First-principles data

We ran hybrid DFT (HSE06) on monoclinic Pb₂ZnSn₃S₆ (C2/m) (remark: doubtful) and found that its hole effective mass (harmonic mean over directions) is 0.178 m_e.